orthorhombic Hf3Ir6Mg2Mn (Immm, #71)
functional: PET-OMat-S (machine-learned potential)
remark: without LO-TO splitting
highest zone-center phonon frequency: 310 cm-1